DFT results

We ran HSE06 on missing O atom with N added, near the boundary of amorphous HfO2 on amorphous InGa3Zn2O8 (1.4 Å deep in a-InGa3Zn2O8, measured from interface 1) (remark: one site in one model) and found that its total spin moment in charge state -1 is 0.00 Bohr magnetons, its minimum bond length at the N atom (N–Ga bond), charge state -1 is 1.854 Å and its IAO atomic charge of N for the defect in charge state -1 is -1.07 e. When polar orthorhombic (Pca21) ZrO2 with Al on 3.12% of the cation sites and Cl on 1.56% of the anion sites (stress-free, one quasi-random Zr31AlO63Cl cell, uniform polarization reversal through the tetragonal structure) is calculated with r²SCAN+rVV10 (remark: this method missed its lab check; real films switch at far lower fields), the E_c (intrinsic, max. path slope, forward) is 9.9 MV/cm and the E_c (intrinsic, max. path slope, backward) is 4.7 MV/cm. When restructured clean m-ZrO2(001) after adsorption of 8.4 HCl molecules per nm² (lateral cell area of 1.07 nm²) is calculated with r²SCAN+rVV10 (remark: a rebuilt layer, which a real surface needn't reach), the ⟨q_Bader⟩, added H, CN_O = 1 is 0.63 e and the mean length of the H-O bonds formed by added H with O coordination number 1 is 0.976 Å. We ran r²SCAN on r²SCAN+rVV10 geometries on a surface Mo atom (bonded to 10 Mo, and to 2 Cl of the adsorbate; 0.1 Å above the adsorbate-free surface's top heavy atom) beside reacted WCl6 (split into Cl2W (on Mo) and 4 × Cl (on Mo)) on clean Mo(110) (surface concentration Γ = 0.89 nm⁻²) (remark: other products may be lower) and found that its ground-state Bader charge of Mo is 0.27 e and its QTAIM charge of Mo in the presence of the core hole, including the hole's charge is -0.15 e. We ran ωB97X-D3(BJ) on gaseous Fe(OAc)3 (name: tris(acetato)iron) and found that its central atom–ligand distance d(Fe–O) is 2.048 Å, its narrowest O–Fe–O angle is 64 ° and its largest angle subtended at Fe by two O atoms is 155 °. When gallium-site beryllium next to fluorine in an interstitial position in wurtzite gallium nitride (charge -1, spin 1/2, about Cs symmetry, nucleus: Ga with 4 N at 1.87 to 1.96 Å, 1.87 Å from the atom with the most spin) is calculated with DD-PBE0 on HSE06 geometries, the nuclear quadrupole coupling constant (NQCC) of gallium-69 is 20.7 MHz and the net spin within the atom's Voronoi cell is -0.004 electrons. When monoclinic (P21/c) HfO2 with Y on 12.5% of the cation sites and W on 6.25% of the cation sites (stress-free, one quasi-random Hf26Y4W2O64 cell) is calculated with LDA (remark: not checked against measurements), the ΔE relative to the polar Pca2_1 phase is -43.8 meV per formula unit. When Al(CH3)3* → Al(CH3)2* + CH3* on Rh(111) precovered with 9.9 F atoms/nm² (simulation cell of 1.01 nm² in the surface plane) is calculated with optB88-vdW//rev-vdW-DF2 (remark: the same calculation in rev-vdW-DF2 missed its lab check on clean surfaces' barriers; only an estimate, as no saddle converged; a reactant or product has no intact minimum), the apparent activation barrier, referenced to the gas-phase reactant is -4.14 eV and the TS energy shift, covered minus clean surface, gas-referenced is -1.99 eV. When the aqueous cleavage of the Si-B bond of SiF3-BH3⁻ (a cluster model of boron-doped silicon) by HF (3 extra explicit H2O, [etchant] = 1 M, associative pathway) is calculated with B3LYP-D4/C-PCM (remark: this method missed its lab check), the ΔG(lower → upper point) at T = 25 °C using the barrier-determining pair from ωB97M-V is 119.8 kJ/mol. When the reaction Al-O + H2 → Al-H + H-O of one molecule with one Al-O bond in amorphous Al2SiO5 (at one 1.74 Å bond picked as typical, with the attacked Al bonded to 4 O, and the leaving O to 3 Al at angles of 100° and 129° to the bond) is calculated with rev-vdW-DF2 on r²SCAN+rVV10 geometries (remark: the same calculation in r2SCAN+rVV10 missed its lab check on reaction energies; a learned potential made the glass; other bonds change too; the search is unsure in glasses with a metal; the attacked bond doesn't fully break), the ΔE_rxn (vs. free molecule + empty glass, negative = favourable) is 2.20 eV. When an In atom (bonded to 5 O; 3.87 Å from the defect) at an O vacancy holding one H (charge -1; as H on metal; the missing O was bonded to 2 In and 1 Ga; nearest metals Ga at 1.5 Å, In at 1.8 Å, In at 2.3 Å, Ga at 3.0 Å and Ga at 3.3 Å) in amorphous indium-gallium oxide (1:1 In:Ga) is calculated with HSE06 on r²SCAN geometries (remark: such values missed their lab check, which had only other elements; a learned potential made the glass; it may ionize in a larger cell; metals trap two of the electrons, and in HSE06 such forms are almost never as stable as charge +1), the ¹¹⁵In quadrupole coupling C_Q (eQV_zz/h) is 310 MHz. When the product complex of the gas-phase ligand exchange Rh(acac)(cod) + AlCl3 → Rh(cod)Cl + Al(acac)Cl2 (singlet; acac: acetylacetonate, cod: 1,5-cyclooctadiene) is calculated with r²SCAN-D4//ωB97X-D3(BJ) (remark: not checked against measurements), the ΔH_298 with respect to the isolated reactants is -189.6 kJ/mol. When an N vacancy (charge +1; 1.9 Å into the amorphous Si4O5N2 from the interface; nearest its centre are O at 0.2 Å, Si at 1.7 Å and Si at 1.8 Å) in a stack of Si4O5N2/Si(001) is calculated with PBEsol on HSE06 geometries (remark: atoms' shifts narrowly missed their lab check; one small model of the interface; atoms move off their sites), the defect-induced O 1s BE shift in the initial-state approximation (one atom, 0.2 Å from the defect center) is 2.29 eV, the defect-induced Si 2p BE shift in the initial-state approximation (one atom, 1.7 Å from the defect center) is 1.26 eV, the defect-induced Si 2p BE shift in the initial-state approximation (one atom, 1.8 Å from the defect center) is 1.31 eV, the defect-induced Si 2p BE shift in the initial-state approximation (one atom, 1.9 Å from the defect center) is 1.27 eV, the defect-induced O 1s BE shift in the initial-state approximation (one atom, 2.4 Å from the defect center) is 0.78 eV and the initial-state contribution to the defect-induced O 1s binding-energy shift ΔE_B, averaged over 2 atoms at a distance of 2.6 Å from the defect center is 0.81 eV. We ran r²SCAN ΔSCF on r²SCAN+rVV10 geometries on an F atom (bonded to W, and to Al of the surface; one of 2 alike) of intact adsorbed WF6 on bare a-Al2O3 surface (surface concentration Γ = 0.90 nm⁻²) (remark: its lab check passed, but had no case like this; one small patch, and a learned potential made the glass; partly dissociated, with a bond stretched by over 18%; at best metastable, as a reacted form is lower) and found that its F 1s core-level binding energy (CLBE, from the surface's pre-adsorption vacuum level, aligned to one measured peak) is 692.31 eV. We ran r²SCAN+rVV10 on zinc blende ZnO doped with Ga on 8.33% of cation sites, charge-compensated by cation vacancies on 4.17% of cation sites (zero stress, one Zn42Ga4O48 special quasirandom structure (SQS)) and found that its ECN(Zn) is 4.0, its average first-shell bond length of Zn is 1.962 Å, its ECN(Ga) is 3.9, its average first-shell bond length of Ga is 1.854 Å, its ECN(O) is 3.8 and its average first-shell bond length of O is 1.950 Å. When MoO2Cl2 adsorbed on bare WC(0001), ending in W (coverage 1.14 per nm², reacted: split into MoCl (on W), 2 × O (on W) and Cl (on W), 2 Mo-O and 1 Mo-Cl bonds opened) is calculated with rev-vdW-DF2 (remark: the same calculation in r2SCAN+rVV10 missed its lab check; other products may be lower), the E_ads for reactive adsorption from the gas phase (negative if exothermic) is -6.04 eV. We ran RPBE//rev-vdW-DF2 on the reaction (CH3)2NNH2* → N(CH3)2* + NH2* on Ru(0001) precovered with 2.9 tmm per nm² (1.02 nm² cell, tmm: trimethylenemethane) and found that its TS energy shift, covered minus clean surface, gas-referenced is 2.27 eV. When a vacancy of Ge next to a vacancy of Ge in zinc-blende SiGe (space group F-43m) (an ordered alloy, net spin 1 μB at charge -1 and 0 μB at charge -2) is calculated with r2SCAN (remark: the same atoms are lower as another defect; such values missed their lab check), the reorganisation energy λ for q = -1, starting at the q = -2 equilibrium geometry is 0.08 eV, the Huang–Rhys factor on the q = -1 potential energy surface, starting from the q = -2 structure is 6.6, the effective phonon energy ħΩ in charge state -1, along the -1/-2 configuration coordinate is 12 meV, the reorganisation energy λ for q = -2, starting at the q = -1 equilibrium geometry is 0.16 eV, the Huang–Rhys factor on the q = -2 potential energy surface, starting from the q = -1 structure is 10 and the effective phonon energy ħΩ in charge state -2, along the -1/-2 configuration coordinate is 15 meV. We ran r²SCAN on HSE06 geometries on hafnium-site lutetium next to copper in an interstitial position in monoclinic hafnium oxide (space group P2_1/c) (charge -1, spin 1/2, about C1 symmetry, nucleus: Cu with 4 O at 1.96 to 2.34 Å, 3 Hf at 2.59 to 2.74 Å and 1 Lu at 2.64 Å, part of the defect and with the most spin) (remark: not checked against measurements; this charge is never the stable one) and found that its C_Q(⁶³Cu) is -39.2 MHz. We ran optB88-vdW//rev-vdW-DF2 on the reaction CuCl* → Cu* + Cl* on Al-terminated θ-CuAl2(001) precovered with 5.5 Cu per nm² (simulation cell of 1.46 nm² in the surface plane) (remark: the same calculation in rev-vdW-DF2 missed its lab check on clean surfaces' barriers; the surface itself rearranges; an adsorbed state may be short-lived; the layer has a lower arrangement that the search missed; the layer rearranges into a lower form than its reference; a lower path, on which other bonds change too, may exist) and found that its transition-state energy relative to the separately adsorbed products is 0.82 eV. When an O atom (bonded to 1 In, 2 Ga and 1 Zn; to 1 In, 1 Ga and 1 Zn without the defect; 3.27 Å from the defect) at an O vacancy holding one H (charge +1; as H on metal; the missing O was bonded to 2 Ga and 1 Zn; nearest metals Ga at 1.8 Å, Zn at 2.0 Å, Ga at 2.8 Å, Zn at 3.3 Å and Ga at 3.5 Å) in amorphous oxide with a metal composition of In:Ga:Zn = 1:3:2 is calculated with LAK on r²SCAN geometries (remark: such values missed their lab check; a learned potential made the glass; includes a lasting rearrangement of the glass; the sign means little, as η is near 1), the C_Q (e²qQ/h) of ¹⁷O is 2.25 MHz. We ran HSE06 on gold in an interstitial position in ordered Mg0.25Zn0.75Se (space group P-43m) (chemically ordered alloy) (remark: a lower state may be missing; spin-orbit coupling matters here, and is left out; less sure for a partly filled d or f shell; the host's gap may be too narrow; this method missed its lab check) and found that its trap level E_t − E_v (+1/−1) is 2.52 eV and its trap depth E_c − E_t (+1/−1) is 0.12 eV. We ran transition-state theory on HSE06-D3(BJ)//r²SCAN+rVV10 on the reaction SiH2Cl* → SiH2* + Cl* (decomposition of an adsorbed fragment; the group's Cl moves to a surface Si atom that is three or more bonds from its site, and its Si atom bonds to a surface Si atom that is two bonds from its site) at the two atoms of one dimer (Si-SiH2Cl and Si-Cl) on otherwise clean Si(001)-2×1, strained by +1.5% in its plane (2.44 nm² cell) (remark: r2SCAN+rVV10 missed its lab check on barriers; a state with two lone dangling bonds may have a lower, spin-polarized form; the reference surface relaxed to a lower form) and found that its base-10 logarithm of the barrier-crossing rate constant in s⁻¹ at 400 °C is 6.9, its base-10 logarithm of the barrier-crossing rate constant in s⁻¹ at 600 °C is 8.1, its base-10 logarithm of the barrier-crossing rate constant in s⁻¹ at 800 °C is 8.8 and its base-10 logarithm of the barrier-crossing rate constant in s⁻¹ at 1000 °C is 9.3. We ran r2SCAN on an O atom (bonded to 4 Zn; 3.16 Å from the defect) at an O vacancy (charge 0; the missing O was bonded to 1 Ga and 3 Zn; nearest metals Zn at 1.5 Å, Zn at 1.6 Å, Zn at 1.6 Å, Ga at 2.6 Å and Zn at 3.2 Å) in amorphous gallium-zinc oxide (1:5 Ga:Zn) (remark: not checked against measurements; a learned potential made the glass; with the core hole its sign may differ) and found that its initial-state oxygen 1s core-electron binding energy minus its mean value in the film without defects is -0.35 eV and its O 1s binding energy shift without final-state effects, relative to the same atom in the absence of the defect is -0.22 eV.